{"formula": "(0001) surface of β-Si3N4 covered with 6.0 F/nm² and 6.0 NH/nm²", "case": "ligand transfer F* + SiCl3(CH3) → Cl* + SiFCl2(CH3), which hands Cl to a top Si atom (originally bonded to 3 N and 1 F), 1.50 nm² cell", "xc": "r²SCAN+rVV10", "bond length of the newly formed Cl–Si bond in the product state [angstrom]": 2.07}